DFT results

Pb8Zn3F22 (P1), metal: Li, role: cathode by DFT-r2SCAN => V_avg (vs. Li, lower cutoff 1.5 V) 2.48 V, lithium storage capacity with a lower cutoff voltage of 1.5 V 260 mAh/g, ΔV/V_0 after Li uptake to a lower cutoff of 1.5 V 32 %